First-principles data

1. Ca2EuI6 in C2/m: r2SCAN+rVV10 site moments (Eu) 6.93 μB